MgZn5O6 (Cm, no. 8) by HSE06@PBE -> calculated E_g^dir 2.806 eV